DFT results

compound, space group, case, theory, local magnetic moment on V [μ_B]
Ta2AlC, "P63/mmc, no. 194", vanadium atom occupying an aluminum lattice site, PBEsol on r2SCAN geometries, 0